Calculations on In₂₄CoAs₇Te₂₄ (P1) with r2SCAN+rVV10 (remark: the magnetic order is undecided) yield a maximum on-site magnetic moment of 1.89 μB, a spontaneous magnetization of 0.01 T and an energy gain of the FM state over the most stable alternative spin configuration of 0.0 meV per magnetic atom. Calculations on Sc2Fe3Ru (P63/mmc) with r2SCAN yield a maximum on-site magnetic moment of 2.65 μB, a spontaneous magnetization of 0.80 T, a modulus of the electron spin polarization P(EF) of 18 % and an energy gain of the FM state over the most stable alternative spin configuration of 36 meV per magnetic atom. With r2SCAN, we obtain for Ni₃YGe₂ (P6/mmm) (remark: the magnetic order is undecided) a maximum on-site magnetic moment of 0.25 μB, a spontaneous magnetization of 0.11 T, a modulus of the electron spin polarization P(EF) of 10 % and an energy gain of the FM state over the most stable alternative spin configuration of 1 meV per magnetic atom. With r2SCAN, we obtain for In₂La₅Ge (I4/mcm) a maximum on-site magnetic moment of 0.22 μB, a spontaneous magnetization of 0.06 T, a modulus of the electron spin polarization P(EF) of 43 % and an energy gain of the FM state over the most stable alternative spin configuration of 9 meV per magnetic atom. Calculations on TiLa₃O (Pm3̄m) with r2SCAN+rVV10 yield a maximum on-site magnetic moment of 1.92 μB, a spontaneous magnetization of 0.00 T, a modulus of the electron spin polarization P(EF) of 0.00 % and an energy gain of the FM state over the most stable alternative spin configuration of -127 meV per magnetic atom. Calculations on Ba8RuNb7O28 (P1) with r2SCAN (remark: the magnetic order is undecided) yield a maximum on-site magnetic moment of 0.45 μB, a spontaneous magnetization of 0.01 T and an energy gain of the FM state over the most stable alternative spin configuration of 0.0 meV per magnetic atom. Calculations on Mo₅GdO₈ (P2₁/c) with r2SCAN+U yield a maximum on-site magnetic moment of 6.87 μB, a spontaneous magnetization of 0.00 T and an energy gain of the FM state over the most stable alternative spin configuration of -269 meV per magnetic atom. With r2SCAN+rVV10, we obtain for CuY₄Te (Pnma) (remark: the magnetic order is undecided) a maximum on-site magnetic moment of 0.20 μB, a spontaneous magnetization of 0.11 T, a modulus of the electron spin polarization P(EF) of 22 % and an energy gain of the FM state over the most stable alternative spin configuration of 1 meV per magnetic atom. With r2SCAN, we obtain for Co₅Ta₄ (I4/mmm) a maximum on-site magnetic moment of 1.30 μB, a spontaneous magnetization of 0.40 T, a modulus of the electron spin polarization P(EF) of 25 % and an energy gain of the FM state over the most stable alternative spin configuration of 8 meV per magnetic atom. With r2SCAN, we obtain for Pd₆Fe (R3̄m) (remark: the magnetic order is undecided) a maximum on-site magnetic moment of 3.60 μB, a spontaneous magnetization of 0.54 T, a modulus of the electron spin polarization P(EF) of 2 % and an energy gain of the FM state over the most stable alternative spin configuration of 2 meV per magnetic atom. With r2SCANh, we obtain for Ba7Ta16VO48 (P-31m) (remark: the magnetic order is undecided) a maximum on-site magnetic moment of 2.59 μB and a spontaneous magnetization of 0.03 T. Calculations on NiLiTe₂O₈ (P1̄) with r2SCAN+U (remark: the magnetic order is undecided) yield a maximum on-site magnetic moment of 1.06 μB, a spontaneous magnetization of 0.09 T and an energy gain of the FM state over the most stable alternative spin configuration of 0.0 meV per magnetic atom. With HSE06, we obtain for TiMn₃CaSr₃O₁₂ (Pma2) a maximum on-site magnetic moment of 2.53 μB, a spontaneous magnetization of 0.00 T and an energy gain of the FM state over the most stable alternative spin configuration of -56 meV per magnetic atom. Calculations on FeSb3O6 (Cmc21) with r2SCAN+U yield a maximum on-site magnetic moment of 3.73 μB, a spontaneous magnetization of 0.00 T and an energy gain of the FM state over the most stable alternative spin configuration of -6 meV per magnetic atom. Calculations on Pt₂Pd₂Fe (C2/m) with r2SCAN yield a maximum on-site magnetic moment of 3.51 μB, a spontaneous magnetization of 0.75 T, a modulus of the electron spin polarization P(EF) of 68 % and an energy gain of the FM state over the most stable alternative spin configuration of 62 meV per magnetic atom. Calculations on Sc3SiN (P4/mbm) with r2SCAN yield a maximum on-site magnetic moment of 0.14 μB, a spontaneous magnetization of 0.10 T, a modulus of the electron spin polarization P(EF) of 15 % and an energy gain of the FM state over the most stable alternative spin configuration of 9 meV per magnetic atom.